Formula  Symmetry  System  Functional  Holes' deformation potential [eV]
AcAs  Fm-3m  temperature: 300, bands: hse06, carriers: holes, doping: 19  strained cells' levels (r²SCAN, without spin-orbit coupling)  2.8